Computed values

| compound | space group | case | experimental value | functional | remark | result |
|---|---|---|---|---|---|---|
| ScAl2Ga3As6 | P31m | Ti substituting for Al, 1 in 6 | - | PBE+D3(BJ)-ATM | doubtful: the moment doesn't fit the electron count, so bands are partly filled on this k-mesh | computed largest energy gap near the Fermi level 0.887 eV; computed occupied-unoccupied gap 0.000 eV |
| B2S2Te | P-3m1, trigonal | atomically thin sheet, 1L | - | DFT (LDA) | doubtful: differences from other cells or methods may come from unequal k-meshes, smearings or other settings | average DOS within approximately ±0.2 eV of the Fermi level 0.285 states/eV per atom |
| (11-20)-oriented AgCoAs4 surface | R-3m, rhombohedral | 8.4 Å thick layer | - | DFT-PBE | - | work function Φ 4.62 eV |
| TiSTe | P3m1, trigonal | - | - | MACE-MPA-0 (machine-learned potential) | doubtful: it includes the strain energy of another functional's geometry | formation energy from the elements -1.00 eV per atom |
| Ag2GdLi | P4/mmm, tetragonal | - | - | DFT-PBEsol | - | mass density 7.639 g/cc; average nearest-neighbor distance 2.995 angstrom; average bond length from Gd to its 8 closest atoms 2.995 angstrom; average bond length from Li to its 8 closest atoms 2.995 angstrom |
| (110)-oriented full-Heusler Ni2MnSb surface | - | 6.3 Å thick layer | - | DFT-PBEsol | - | work function Φ 4.57 eV |
| Hg3CdTe4 | P-43m, cubic | - | - | DFT (LDA) | - | computed occupied-unoccupied gap 0.000 eV |
| (110)-oriented FeTlCs2F6 surface | Fm-3m, cubic | 9.9 Å thick layer | - | DFT-PBE | - | average nearest-neighbor distance 2.249 angstrom; vertical distance between the film's topmost and bottommost nuclei 9.004 angstrom; separation of the closest pair of atoms 1.907 angstrom |
| (11-20)-oriented wurtzite zinc selenide surface | P63mc, hexagonal | 6.0 Å thick layer | ZnSe (phase not stated): ionisation energy = 6.82 eV (photothreshold) | HSE06@PBE | - | ionization energy 6.58 eV |
| (100)-oriented mercuric sulfate surface | Pmn21, orthorhombic | 9.8 Å thick layer | - | DFT-PBE | doubtful: it includes the strain energy of another functional's geometry | surface energy σ 0.23 J/m^2 |
| (11-20)-oriented Al2CS surface | R3m, rhombohedral | 5.1 Å thick layer | - | HSEsol | doubtful: the step to a band edge, which was taken from another method's bands, may not hold here | computed electronic band gap 0.75 eV |
| rock salt barium selenide | - | neutral Se self-interstitial, periodic cell with 32 atoms | undoped BaSe (NaCl type, Fm-3m): band gap = 3.42 eV (single crystal, 2 K, indirect, X conduction band to Γ valence band) | HSE03 | - | computed largest energy gap near the Fermi level 2.301 eV; computed occupied-unoccupied gap 2.301 eV |
| Sn2SeS3 | - | neutral S monovacancy in a sheet, periodic cell with 36 atoms | - | DFT-HSE06 | doubtful | electron affinity χ 5.10 eV |
| Ga7Pt3 | Im-3m, cubic | substitutional Ge on the Ga site (4-fold site), 1 out of 28 | - | RPBE | - | average DOS within approximately ±0.4 eV of the Fermi level 0.219 states/eV per atom |
| (11-20)-oriented Mg3STe2 surface | P-3m1, trigonal | 10.0 Å thick layer | - | WC | - | ionization energy 4.76 eV |
| TiZrN2Cl2 | P2/m, monoclinic | atomically thin sheet, number of layers: 2 | - | PET-OMAD-S+D3(BJ) (machine-learned potential) | - | energy of cleavage 0.46 J/m^2 |